Computed values

Q: What does r²SCAN+rVV10 give for NaMgNpBr6 (space group P-31c)?
A: The absolute local spin moment on Np including SOC is 3.63 μB and the total spin magnetic moment with spin-orbit coupling is 3.88 μB per formula unit.

Task: estimate the DFT (r2SCAN) result for Nd2MgPtO6 (space group P21/c) (remark: 4f levels left out).
Answer: formation energy relative to the convex hull 0.0 meV per atom, ρ 8.23 g/cm³ and heat of formation with spin-orbit effects included -2.707 eV/atom

Task: estimate the r²SCAN shifted to the HSE06 gap result for Nb$_{3}$Si(PO$_{4}$)$_{6}$ (space group R3).
Answer: zero-frequency electronic refractive index 1.96, optical permittivity ε$_{opt}$ 3.84, real refractive index (589 nm) 1.57, long-wavelength birefringence 0.232, birefringence at 589 nm 0.319 and photon energy hν at the 1 per micron onset of direct absorption 1.19 eV

Task: estimate the r²SCAN shifted to the HSE06 gap result for CmBS$_{3}$ (space group Pna2$_{1}$).
Answer: zero-frequency electronic refractive index 2.50, optical permittivity ε$_{opt}$ 6.23, real refractive index (589 nm) 2.63, long-wavelength birefringence 0.084, birefringence at 589 nm 0.095 and Abbe number 14

Task: estimate the r²SCAN+rVV10 result for K$_{3}$GeTe$_{3}$ (space group C2/c).
Answer: bulk modulus 13 GPa

Q: What does DFT (r2SCAN) give for Y$_{3}$Ir$_{7}$Zn$_{2}$ (space group R$\bar{3}$m)?
A: The elastic stiffness constant C$_{11}$ is 331 GPa, the elastic stiffness constant C$_{12}$ is 151 GPa, the elastic stiffness constant C$_{13}$ is 125 GPa, the elastic stiffness constant C$_{33}$ is 349 GPa, the elastic stiffness constant C$_{44}$ is 57.4 GPa and the elastic stiffness constant C$_{14}$ is 13.1 GPa.

Task: estimate the DFT (r2SCAN) result for ordered Ba$_{0.5}$Ca$_{0.5}$CuGa (space group P$\bar{3}$m1).
Answer: lightness in the CIE L*a*b* color space 86, CIELAB a* (+ red, − green) -6, CIELAB b* (+ yellow, − blue) 9 and C*$_{ab}$ 10

Task: estimate the r²SCAN+rVV10 result for CaTeSe$_{2}$ (space group P4/mmm).
Answer: Te 5s orbital occupancy per atom 1.9, tellurium 5s band centre (filled states only, Fermi level at zero) -11.60 eV, Te 5p orbital occupancy per atom 3.8, tellurium 5p band centre (filled states only, Fermi level at zero) -3.53 eV, Se 4p orbital occupancy per atom 4.8 and selenium 4p band centre (filled states only, Fermi level at zero) -3.51 eV